First-principles data

- TiSiO4 (F-43m): r2SCAN shifted to the HSE06 gap photon energy hν at the 10 per micron onset of direct absorption 6.11 eV, direct contribution to the absorption coefficient at 589 nm 0.00 per μm, ideal solar conversion efficiency of a 0.5 micron thick PV cell without phonon-assisted absorption 0.0 %
- cubic Mn$_3$B$_7$O$_{13}$Cl: r2SCAN+U shifted to the HSE06 gap photon energy hν at the 10 per micron onset of direct absorption 6.94 eV, direct contribution to the absorption coefficient at 589 nm 0.00 per μm, ideal solar conversion efficiency of a 0.5 micron thick PV cell without phonon-assisted absorption 0.0 %
- rock-salt CsH (Fm$\bar{3}$m, no. 225): r2SCAN+rVV10 shifted to the HSE06 gap photon energy hν at the 10 per micron onset of direct absorption 3.94 eV, direct contribution to the absorption coefficient at 589 nm 0.00 per μm, ideal solar conversion efficiency of a 0.5 micron thick PV cell without phonon-assisted absorption 2.7 %
- VMnCs$_2$Br$_6$ (Fm$\bar{3}$m, no. 225): r2SCAN+U+rVV10 shifted to the HSE06 gap photon energy hν at the 10 per micron onset of direct absorption 4.96 eV, direct contribution to the absorption coefficient at 589 nm 0.00 per μm, ideal solar conversion efficiency of a 0.5 micron thick PV cell without phonon-assisted absorption 0.2 %
- SnZnF$_6$ (Fm$\bar{3}$m, no. 225): r2SCAN shifted to the HSE06 gap photon energy hν at the 10 per micron onset of direct absorption 7.66 eV, direct contribution to the absorption coefficient at 589 nm 0.00 per μm, ideal solar conversion efficiency of a 0.5 micron thick PV cell without phonon-assisted absorption 0.0 %
- NaCu3TiS4 (P-43m): r2SCAN shifted to the HSE06 gap photon energy hν at the 10 per micron onset of direct absorption 3.30 eV, direct contribution to the absorption coefficient at 589 nm 0.00 per μm, ideal solar conversion efficiency of a 0.5 micron thick PV cell without phonon-assisted absorption 2.3 %
- Li6FeBr8 (I4/mmm): r2SCAN+U shifted to the HSE06 gap photon energy hν at the 10 per micron onset of direct absorption 6.24 eV, direct contribution to the absorption coefficient at 589 nm 0.00 per μm, ideal solar conversion efficiency of a 0.5 micron thick PV cell without phonon-assisted absorption 0.0 %
- NpRbS$_2$ (P6$_3$/mmc, no. 194): r2SCAN+rVV10 shifted to the HSE06 gap photon energy hν at the 10 per micron onset of direct absorption 1.70 eV, ideal solar conversion efficiency of a 0.5 micron thick PV cell without phonon-assisted absorption 32.4 %
- YbNaFr$_2$Cl$_6$ (Fm$\bar{3}$m, no. 225): r2SCAN+rVV10 shifted to the HSE06 gap photon energy hν at the 10 per micron onset of direct absorption 4.94 eV, direct contribution to the absorption coefficient at 589 nm 0.00 per μm, ideal solar conversion efficiency of a 0.5 micron thick PV cell without phonon-assisted absorption 0.5 %
- LuTlCs$_2$F$_6$ (Fm$\bar{3}$m, no. 225): r2SCAN shifted to the HSE06 gap photon energy hν at the 10 per micron onset of direct absorption 6.33 eV, direct contribution to the absorption coefficient at 589 nm 0.00 per μm, ideal solar conversion efficiency of a 0.5 micron thick PV cell without phonon-assisted absorption 0.0 %
- ScKCs$_2$F$_6$ (Fm$\bar{3}$m, no. 225): r2SCAN shifted to the HSE06 gap photon energy hν at the 10 per micron onset of direct absorption 9.36 eV, direct contribution to the absorption coefficient at 589 nm 0.00 per μm, ideal solar conversion efficiency of a 0.5 micron thick PV cell without phonon-assisted absorption 0.0 %
- CuNH$_3$Cl (I2$_1$3, no. 199): r2SCAN+rVV10 shifted to the HSE06 gap photon energy hν at the 10 per micron onset of direct absorption 5.46 eV, direct contribution to the absorption coefficient at 589 nm 0.00 per μm, ideal solar conversion efficiency of a 0.5 micron thick PV cell without phonon-assisted absorption 0.0 %
- PdPbRb$_2$F$_6$ (Fm$\bar{3}$m, no. 225): r2SCAN shifted to the HSE06 gap photon energy hν at the 10 per micron onset of direct absorption 3.40 eV, direct contribution to the absorption coefficient at 589 nm 0.00 per μm, ideal solar conversion efficiency of a 0.5 micron thick PV cell without phonon-assisted absorption 2.7 %
- NaSrIrH6 (F-43m): r2SCAN shifted to the HSE06 gap photon energy hν at the 10 per micron onset of direct absorption 5.69 eV, direct contribution to the absorption coefficient at 589 nm 0.00 per μm, ideal solar conversion efficiency of a 0.5 micron thick PV cell without phonon-assisted absorption 0.0 %
- MgSc2O4 (Fd-3m): r2SCAN shifted to the HSE06 gap photon energy hν at the 10 per micron onset of direct absorption 6.27 eV, direct contribution to the absorption coefficient at 589 nm 0.00 per μm, ideal solar conversion efficiency of a 0.5 micron thick PV cell without phonon-assisted absorption 0.0 %
- BiK$_3$S$_3$ (P2$_1$3, no. 198): r2SCAN shifted to the HSE06 gap+SOC photon energy hν at the 10 per micron onset of direct absorption 3.10 eV, direct contribution to the absorption coefficient at 589 nm 0.00 per μm, ideal solar conversion efficiency of a 0.5 micron thick PV cell without phonon-assisted absorption 4.1 %
- PmRa$_2$SbO$_6$ (Fm$\bar{3}$m, no. 225): r2SCAN shifted to the HSE06 gap photon energy hν at the 10 per micron onset of direct absorption 6.32 eV, direct contribution to the absorption coefficient at 589 nm 0.00 per μm, ideal solar conversion efficiency of a 0.5 micron thick PV cell without phonon-assisted absorption 0.0 %
- BaCa2RhO5 (Immm): r2SCAN shifted to the HSE06 gap photon energy hν at the 10 per micron onset of direct absorption 1.72 eV, ideal solar conversion efficiency of a 0.5 micron thick PV cell without phonon-assisted absorption 27.7 %
- Ir$_5$Sr$_6$O$_{15}$ (R32, no. 155): r2SCAN shifted to the HSE06 gap photon energy hν at the 10 per micron onset of direct absorption 1.90 eV, ideal solar conversion efficiency of a 0.5 micron thick PV cell without phonon-assisted absorption 25.7 %
- CeLiCs$_2$Br$_6$ (Fm$\bar{3}$m, no. 225): r2SCAN+U shifted to the HSE06 gap photon energy hν at the 10 per micron onset of direct absorption 7.09 eV, direct contribution to the absorption coefficient at 589 nm 0.00 per μm, ideal solar conversion efficiency of a 0.5 micron thick PV cell without phonon-assisted absorption 0.0 %
- Fr$_2$NaCmCl$_6$ (Fm$\bar{3}$m, no. 225): r2SCAN+rVV10 shifted to the HSE06 gap photon energy hν at the 10 per micron onset of direct absorption 6.54 eV, direct contribution to the absorption coefficient at 589 nm 0.00 per μm, ideal solar conversion efficiency of a 0.5 micron thick PV cell without phonon-assisted absorption 0.0 %
- cubic double perovskite UZnBa$_2$O$_6$: r2SCAN shifted to the HSE06 gap+SOC photon energy hν at the 10 per micron onset of direct absorption 4.92 eV, direct contribution to the absorption coefficient at 589 nm 0.00 per μm, ideal solar conversion efficiency of a 0.5 micron thick PV cell without phonon-assisted absorption 0.5 %
- LuBa$_2$SbO$_6$ (Fm$\bar{3}$m, no. 225): r2SCAN shifted to the HSE06 gap photon energy hν at the 10 per micron onset of direct absorption 6.50 eV, direct contribution to the absorption coefficient at 589 nm 0.00 per μm, ideal solar conversion efficiency of a 0.5 micron thick PV cell without phonon-assisted absorption 0.0 %
- ZnBa$_2$H$_6$ (Fm$\bar{3}$m, no. 225): r2SCAN shifted to the HSE06 gap photon energy hν at the 10 per micron onset of direct absorption 3.67 eV, direct contribution to the absorption coefficient at 589 nm 0.00 per μm, ideal solar conversion efficiency of a 0.5 micron thick PV cell without phonon-assisted absorption 5.9 %